First-principles data

| Crystal | Space group | Theory | Remark | Highest optical phonon frequency at Γ [cm⁻¹] |
|---|---|---|---|---|
| HfPtS2Se2 | Pm, no. 6 | optB88-vdW | without LO-TO splitting | 321 |
| TiW4 | Fmmm, no. 69 | PET-MAD-S 1.6 (machine-learned potential) | without LO-TO splitting | 216 |
| Fe2CoAg | Pmmm | PBE | without LO-TO splitting | 238 |
| InTiF4 | P-43m, no. 215 | SevenNet-0 (machine-learned potential) | without LO-TO splitting | 559 |
| ordered FeSe0.5Te0.5 | P-6m2, no. 187 | PBEsol | without LO-TO splitting | 216 |
| HfPtSi2 | Pmn21, no. 31 | PET-OMAD-S (machine-learned potential) | without LO-TO splitting | 369 |
| YTi2S4I | P4/mmm | PBEsol | without LO-TO splitting | 385 |
| AgAl6 | C2/m, no. 12 | EAM (force field) | without LO-TO splitting | 268 |
| Li2AuP | P63/mmc, no. 194 | PET-OMat-S (machine-learned potential) | without LO-TO splitting | 421 |
| AuIn2Sb2 | P2/c, no. 13 | PET-OMAD-S (machine-learned potential) | without LO-TO splitting | 144 |
| Ta2VN3 | P-62m, no. 189 | SevenNet-0 (machine-learned potential) | without LO-TO splitting | 622 |
| TaNbRu2 | P4/mmm | PET-MAD-S 1.6 (machine-learned potential) | without LO-TO splitting | 193 |
| Li2NbBiO6 | R-3, no. 148 | SevenNet-l3i5 (machine-learned potential) | without LO-TO splitting | 724 |
| ordered GaAs0.2Sb0.8 | Cm, no. 8 | PBEsol | without LO-TO splitting | 244 |
| ordered Ta0.5Nb0.5Te4 | P422, no. 89 | PBE | without LO-TO splitting | 209 |
| Hf2TiSnS8 | P2/m | PET-OMAD-S+D3(BJ) (machine-learned potential) | without LO-TO splitting | 347 |
| ordered AlP0.75As0.25 | R3m, no. 160 | PBE | without LO-TO splitting | 448 |
| TaMoC2 | Imm2 | PET-OMAD-S (machine-learned potential) | without LO-TO splitting | 612 |
| SbNbS4 | P2/m, no. 10 | PBE+D3(BJ) | without LO-TO splitting | 333 |
| ZnSiN2 | P3m1 | MACE-MPA-0 (machine-learned potential) | without LO-TO splitting | 963 |
| TiTaGe2Si2 | C2, no. 5 | PET-OMAD-S (machine-learned potential) | without LO-TO splitting | 368 |
| HfTi2N3 | P-3m1, no. 164 | SevenNet-l3i5 (machine-learned potential) | without LO-TO splitting | 543 |
| WGeSi | Ibam | MACE-MPA-0 (machine-learned potential) | without LO-TO splitting | 353 |
| ordered ZnSe0.5Te0.5 | P3m1, no. 156 | Stillinger-Weber (force field) | without LO-TO splitting | 314 |
| CuAl5 | Cmmm, no. 65 | PBEsol | without LO-TO splitting | 329 |
| CoPt3Ni2 | P4/mmm, no. 123 | PBEsol | without LO-TO splitting | 252 |
| CuInAl | Fmmm, no. 69 | PBEsol | without LO-TO splitting | 246 |
| La2FeAlO6 | R-3, no. 148 | PBE | not the ground state; without LO-TO splitting | 679 |
| Fe4Ni | C2/m, no. 12 | EAM (force field) | without LO-TO splitting | 370 |
| Ti2N2O | Cmc21, no. 36 | MACE-MPA-0 (machine-learned potential) | without LO-TO splitting | 743 |
| CuSnAs2 | I-42d, no. 122 | MACE-MPA-0 (machine-learned potential) | without LO-TO splitting | 228 |
| Ru5Pt | Pmmn, no. 59 | PBEsol | without LO-TO splitting | 265 |